Calculations on TiHfN2 (R-3m) (at 8 GPa) with HSE06 hybrid DFT yield a DOS near EF (about ±0.2 eV) of 0.297 states/eV per atom and a mean magnitude of the group velocity on the Fermi surface of 8.210 10⁵ m/s.